Calculated properties

rVV10 run on SbNS2F6 in C2/m, no. 12, P = 3 GPa (remark: without LO-TO splitting) finished: ω_max(Γ) = 1485 cm^-1
DFT-PBEsol run on SnGe2Se6 in C2/c (remark: without LO-TO splitting) finished: ω_max(Γ) = 294 cm^-1